Calculated properties

Task: estimate the PBEsol+D3(BJ) result for corundum-type indium sulfide (remark: doubtful: the gap is so narrow that the bands may be crossed or inverted).
Answer: calculated bandgap 0.11 eV
As measured, In2S3 (β, I41/amd) has a band gap of 2.0 eV.

Task: estimate the WC result for a (100) slab of tetragonal hafnium silicon telluride (space group P4/nmm) (d_slab = 9.1 Å).
Answer: calculated bandgap 0.00 eV